DFT results

formula & space group & system & theory & remark & result & observed \\
\hline
Mg$_{2}$ZnS$_{3}$ & Cc & - & HSE & - & theoretical smallest direct band-gap energy E$_{g}$,dir 4.12 eV & - \\
La$_{3}$Sc$_{2}$Al$_{3}$O$_{12}$ & Ia$\bar{3}$d & - & an optimally tuned hybrid (PBE-based) & - & tuned short-range Hartree–Fock exchange fraction 29.0 %; spread of the Wannier function used for tuning 1.28 Å² & - \\
YScGaSbO$_{7}$ & Ima2 & wavelength: 248, thickness: 2000, diameter: 50, bias: 3, gap: HSE06, bands: semilocal & a photodiode's simulation (drift-diffusion, with HSE06's gap and AMSET on r2SCAN's bands) & - & photodiode 3 dB bandwidth 1.51 GHz; quantum efficiency under 248 nm illumination 61 %; efficiency-bandwidth product 0.92 GHz; photocurrent density at saturation 738.9 A/cm² & - \\
ScAlN$_{2}$ & Pmc2$_{1}$ & - & r2SCAN, of the electrons alone, at long wavelengths & - & optical birefringence 0.082; index of refraction 2.318 & - \\
zircon-type ScVO$_{4}$ & - & - & r²SCAN & - & E$_{form}$ -3.14 eV atom⁻¹ & - \\
V$_{2}$Mo$_{3}$H (105) surface & I$\bar{4}$m2 & - & GGA-PBEsol & - & surface energy per unit area 2.81 J/m2 & - \\
BaZnO$_{2}$ & P3$_{1}$21 & - & TASK & - & theoretical electronic band gap 4.01 eV & - \\
MgNbB$_{4}$ (011) surface & Pmmm & - & r²SCAN & - & surface energy per unit area 2.44 J/m2 & - \\
Sr$_{4}$Ag$_{2}$HgCd$_{3}$V$_{6}$O$_{24}$ & P1 & - & r²SCAN & - & bulk modulus 74 GPa & - \\
CsKSn$_{2}$S$_{3}$ & R32 & - & r2SCAN+rVV10 & - & magnetic moment per atom 0.00 μB/atom & - \\
LiY$_{6}$Al$_{3}$S$_{14}$ & P3 & gap: HSE06, wavelength: 193, period: 100, width: 30, height: 150 & an index that was given by hand & with an index that was given by hand & polarization extinction ratio (PER) of the wire grid at 193 nm 51.8 dB; WGP transmittance at 193 nm 27 %; film RI at 193 nm 2.24; Im(ñ) of the film at 193 nm 1.19 & - \\
Ga$_{2}$S$_{3}$ & R$\bar{3}$m & - & optB86b-vdW & - & crystallographic density D$_{x}$ 4.12 g cm⁻³; energy relative to competing phases 116 meV/atom & Ga2S3 (monoclinic, Cc): density 3.7 g/cm³ (298 K) \\
wurtzite BeS & P63mc & temperature: 300 & HSE & - & highest principal lattice thermal conductivity at 300 K from the Peierls–Boltzmann equation with the HSE06 hybrid functional 136.39 W/m·K; HSE06-BTE average κ$_{lat}$ at 300 K with no isotope scattering 144.01 W/m·K; HSE06-BTE ratio of four-phonon to total scattering for heat-conducting modes at T = 300 K 4.8 %; thermal-conductivity-weighted median phonon mean free path at 300 K from HSE06 BTE calculations 189.5 nm; aa component of the lattice thermal conductivity tensor at 300 K (phonon Boltzmann equation, DFT-HSE06) 136.39 W/m·K; lattice thermal conductivity along the b axis at 300 K from the Boltzmann transport equation with HSE06 136.39 W/m·K & - \\
HfSnS$_{3}$ & Pnma & carriers: electrons & HSE06 with spin-orbit coupling where it matters, at 300 K & - & electron density-of-states effective mass (HSE06) 1.70 m_0 & - \\
ScGaAs$_{2}$ & Pmc2$_{1}$ & - & DD-r2SCANH with spin-orbit coupling & - & theoretical electronic band gap 1.45 eV & - \\
AlSb & Pm-3n & - & HSE & - & theoretical smallest direct band-gap energy E$_{g}$,dir 1.40 eV & AlSb (zincblende, F-43m): smallest direct gap 2.22 eV (298 K, electroreflectance) \\